DFT results

r²SCAN predicts that vanadium rhodium silicide (V$_5$RhSi$_2$) in P$\bar{4}$m2 has a volume of 12.7 Å³ per atom.